isolated Ru adatom at the A-type step (square microfacet) of Cu(111); transition-state theory on RPBE with r²SCAN+rVV10's prefactor (remark: the same calculation in r2SCAN+rVV10 missed its lab check on barriers; the adatom is metastable, as it's lower once it enters or rearranges the surface; the prefactor is assumed, and may be tenfold off); kex,down per path (T = 25 °C) 7e+10 s⁻¹
a single Mo adatom at a close-packed step of Ir(100); transition-state theory on PBEsol with r²SCAN+rVV10's prefactor (remark: the same calculation in r2SCAN+rVV10 missed its lab check on barriers; the prefactor is assumed, and may be tenfold off); kex,down per path (T = 25 °C) 1.8e-08 s⁻¹; kex,down per path (T = 100 °C) 0.00022 s⁻¹; kex,down per path (T = 250 °C) 9.8 s⁻¹; kex,down per path (T = 400 °C) 3800 s⁻¹
isolated Al adatom at the A-type step (square microfacet) of Ru(0001); transition-state theory on r²SCAN+rVV10 with PBEsol's prefactor (remark: this method missed its lab check on barriers; the slab's magnetism may be an artefact; the prefactor is assumed, and may be tenfold off); kex,down per path (T = 25 °C) 7400 s⁻¹; kex,down per path (T = 100 °C) 410000 s⁻¹; kex,down per path (T = 250 °C) 4.1e+07 s⁻¹; kex,down per path (T = 400 °C) 5.2e+08 s⁻¹
a single Rh adatom at an A step (with a square microfacet), with In in every second site of its edge, of Rh(111); transition-state theory on RPBE with PBEsol's prefactor (remark: the same calculation in r2SCAN+rVV10 missed its lab check on barriers; the added element's arrangement is assumed; the prefactor is assumed, and may be tenfold off); kex,down per path (T = 25 °C) 9.5e+08 s⁻¹; kex,down per path (T = 100 °C) 4.5e+09 s⁻¹; kex,down per path (T = 250 °C) 2.7e+10 s⁻¹; kex,down per path (T = 400 °C) 7.1e+10 s⁻¹
lone Ir adatom at a step of Mo(110) whose edge runs along a close-packed row; transition-state theory on RPBE with r²SCAN+rVV10's prefactor (remark: the same calculation in r2SCAN+rVV10 missed its lab check on barriers; the prefactor is assumed, and may be tenfold off); kex,down per path (T = 25 °C) 0.0019 s⁻¹; kex,down per path (T = 100 °C) 1.8 s⁻¹; kex,down per path (T = 250 °C) 4300 s⁻¹; kex,down per path (T = 400 °C) 330000 s⁻¹